Computed values

Ru in P63/mmc, #194, slip by 1/3[-1-123] on the (11-22) plane
functional: LDA on r²SCAN geometries
remark: not checked against measurements
γ_usf with in-plane atomic positions held fixed and relaxation along the plane normal: 2713 mJ/m²

a Si dangling bond (backed by three N) near the interface of Si3N4 on the polar faces of GaN, 1.0 Å into the amorphous Si3N4 from interface 2, the N face, (000-1), of GaN against Si3N4, total charge 0, reaction: Si-H + H′2 → Si-H′ + HH′
functional: r2SCAN meta-GGA
remark: one path at one site in one model; not checked against measurements
E_rel of the initial state (ref. charge-neutral passivated site alone and free H2): 0.84 eV
relative energy of the transition structure (zero: neutral passivated defect alone + gaseous H2): 2.60 eV
ΔE of the final state (reference: passivated site alone at q = 0 and free H2): 0.13 eV

amorphous In2O3, O atom (neighbours In at 2.10 Å (which has 5 O), In at 2.20 Å (6 O), In at 2.24 Å (6 O), In at 2.27 Å (5 O)), defect-free, quenched sample 2, 1 eV broadening, energy scale calibrated to ZnO's measured peak
functional: r²SCAN with a full core hole
remark: such values missed their lab check; a learned potential made the glass
E_onset (O K-edge, σ = 0.25 Mb): 531.82 eV
centre of gravity of the oxygen K-edge X-ray absorption spectrum over 528–548 eV: 537.79 eV
E_peak (O K-edge XAS, peak 1 of 2): 533.7 eV
E_peak (O K-edge XAS, 2nd of 2 peaks): 538.8 eV

CoSi(100) slab, Co/Si-terminated, with adsorbed atomic I
functional: r²SCAN+rVV10//rev-vdW-DF2
remark: the same calculation in rev-vdW-DF2 missed its lab check; the slab's lower magnetic state isn't used
E_ads (negative if bound): -2.79 eV
formation energy relative to HI(g) and H2(g): -1.70 eV